Pb₂(CO₃)(S₂O₃) (Pnma, orthorhombic)
functional: r2SCAN
formation energy: -1.3 eV per atom

BaRu₃Ge₆ (Cmcm, orthorhombic)
functional: r2SCAN
nearest neighbours (Ru–Ge): 2.38 Å
nearest neighbours (Ba–Ge): 3.37 Å

ScPdPtAg (Pmmm, orthorhombic)
functional: r2SCAN
mean Bader charge (Sc): 1.69 e
mean Bader charge (Pd): -0.51 e
mean Bader charge (Pt): -1.01 e
mean Bader charge (Ag): -0.16 e

Ag₈AuZn₂ (C2/m, monoclinic)
functional: r2SCAN
resistivity times mean free path along worst axis: 11.5 ×10⁻¹⁶ Ω m²

Tm3GaO6 (Cmc21)
functional: r2SCAN shifted to the HSE06 gap
remark: 4f levels left out
onset of direct absorption at 1 per μm: 5.54 eV
calculated onset above band gap: 0.20 eV
onset of direct absorption at 10 per μm: 6.26 eV
direct absorption at 589 nm: 0.00 per μm
efficiency of an ideal solar cell 0.5 μm thick by direct absorption: 0.0 %

NaTaF₆ (Fm3̄m, cubic)
functional: r2SCAN
field gradient Vzz (Na): 0.00 ×10²¹ V/m²
field gradient Vzz (Ta): 0.00 ×10²¹ V/m²
field gradient Vzz (F): 4.70 ×10²¹ V/m²
field gradient's asymmetry (F): 0.00

Mn₂Se₃ (C2/m, monoclinic)
functional: r2SCAN
states at the Fermi level per eV per atom of its element (Mn 3d): 0.17
states at the Fermi level per eV per atom of its element (Se 4p): 0.30

Sr₂ScRh₄Sb₃ (P4̄m2, tetragonal), recoil-free γ-ray resonance absorption by antimony-121
functional: r2SCAN
mean isomer shift against InSb: 2.11 mm/s

Ta₂PtSe₂S₄ (C2/m, monoclinic)
functional: r2SCAN+rVV10
band centre from the Fermi level (filled shells, S 3p): -3.73 eV

NaAuGeTe₃ (P2₁/m, monoclinic)
functional: r2SCAN+rVV10
plasma frequency: 0.89 eV
rms Fermi velocity: 2.15 ×10⁵ m/s
resistivity times mean free path: 166 ×10⁻¹⁶ Ω m²
lowest plasma frequency: 0.35 eV
highest plasma frequency: 1.33 eV
resistivity times mean free path along best axis: 81.1 ×10⁻¹⁶ Ω m²

Sc₂SnS (R3m, rhombohedral)
functional: r2SCAN
permittivity at 633 nm (ε1): -2.7
permittivity at 633 nm (ε2): 20

Ca₁₁Zn₆Sb₁₂ (C2/m, monoclinic)
functional: r2SCAN+rVV10
mean Bader charge (Ca): 1.41 e
mean Bader charge (Zn): 0.15 e
mean Bader charge (Sb): -1.37 e

Sr₄Cu₃Au (Pmm2, orthorhombic)
functional: r2SCAN
mean Bader basin volume (Sr): 23.2 Å³
mean Bader basin volume (Cu): 32.2 Å³
mean Bader basin volume (Au): 38.8 Å³

Ni11As8 (P41212)
functional: r2SCAN
plasma frequency: 1.85 eV
rms Fermi velocity: 1.88 ×10⁵ m/s
resistivity times mean free path: 29.4 ×10⁻¹⁶ Ω m²
lowest plasma frequency: 1.06 eV
highest plasma frequency: 2.14 eV
resistivity times mean free path along best axis: 22.8 ×10⁻¹⁶ Ω m²

HfNiGa4 (Cmcm)
functional: r2SCAN
absorption of a small sphere in water (400 to 700 nm): 9.5 μm²/μm³
absorption of a small sphere in water (700 to 1350 nm): 3.5 μm²/μm³

CaPtSi (Pnma, orthorhombic)
functional: r2SCAN
electrons per atom (filled shells, Pt 5d): 9.1
band centre from the Fermi level (filled shells, Pt 5d): -3.78 eV
electrons per atom (filled shells, Si 3p): 3.3
band centre from the Fermi level (filled shells, Si 3p): -3.24 eV

Na₂LiCeI₆ (R3, rhombohedral)
functional: r2SCAN+U shifted to the HSE06 gap
onset of direct absorption at 1 per μm: 4.82 eV
calculated onset above band gap: 0.65 eV
onset of direct absorption at 10 per μm: 5.76 eV
direct absorption at 589 nm: 0.00 per μm
efficiency of an ideal solar cell 0.5 μm thick by direct absorption: 0.0 %

Ag₁₂Ga₃Sn (P4/mmm, tetragonal)
functional: r2SCAN
wavelength (dip in reflectance): 440 nm
reflectance (dip in reflectance): 53 %

ZrVBr₆ (P3̄1m, trigonal)
functional: r2SCAN+U+rVV10 shifted to the HSE06 gap
refractive index at 589 nm (across c): 2.08
refractive index at 589 nm (along c): 2.58

Tm₂Co₂Al (Immm, orthorhombic)
functional: r2SCAN
shear modulus: 36.5 GPa
Young's modulus: 96.7 GPa
Poisson ratio: 0.33
density: 9.00 g/cm³
hydrostatic bulk modulus: 90.8 GPa
universal anisotropy index: 0.55

RbKTeO₄ (Ama2, orthorhombic)
functional: r2SCAN shifted to the HSE06 gap
onset of direct absorption at 1 per μm: 5.18 eV
calculated onset above band gap: 0.48 eV
onset of direct absorption at 10 per μm: 5.46 eV
direct absorption at 589 nm: 0.00 per μm
efficiency of an ideal solar cell 0.5 μm thick by direct absorption: 0.0 %

Cu₆Au₅Sb (Immm, orthorhombic)
functional: r2SCAN
volume: 15 Å³ per atom

Sr₂PdCuSb₂ (P6̄m2, hexagonal)
functional: r2SCAN+rVV10
reflectance (450 nm): 41 %
reflectance (550 nm): 41 %
reflectance (633 nm): 39 %
reflectance (650 nm): 37 %

ScNi₂Si (P6₃/mmc, hexagonal)
functional: r2SCAN
plasma frequency: 4.60 eV
rms Fermi velocity: 4.65 ×10⁵ m/s
resistivity times mean free path: 11.9 ×10⁻¹⁶ Ω m²
lowest plasma frequency: 2.95 eV
highest plasma frequency: 5.23 eV
resistivity times mean free path along best axis: 9.71 ×10⁻¹⁶ Ω m²